Simulation summary

Within r2SCAN+rVV10, C15H17N3O [P-1] is found to have a 2p orbital population per C atom (occupied states) of 2.8, a carbon 2p band centre (filled states only, valence band top at zero) of -4.99 eV, a 1s orbital population per H atom (occupied states) of 0.7, a hydrogen 1s band centre (filled states only, valence band top at zero) of -5.48 eV, a 2p orbital population per O atom (occupied states) of 4.6 and an oxygen 2p band centre (filled states only, valence band top at zero) of -3.74 eV.

AuNb2Te4 [P3m1] was studied in r2SCAN+rVV10, where its atomic volume equals 26 Å³/atom.

Within r2SCAN+U, V6Li2O13 [C2/m] is found to have a 3d orbital population per V atom (occupied states) of 3.0, an occupied V 3d band centre relative to EF of -4.23 eV, a 2p orbital population per O atom (occupied states) of 4.9 and an occupied O 2p band centre relative to EF of -4.68 eV.

Ag2Rh2La5 [Cmce] was studied in r2SCAN meta-GGA, where its Vzz at the Rh nucleus equals -3.77 ×10²¹ V/m², its EFG asymmetry (Rh) equals 0.05, its Vzz at the Ag nucleus equals 4.77 ×10²¹ V/m² and its EFG asymmetry (Ag) equals 0.52.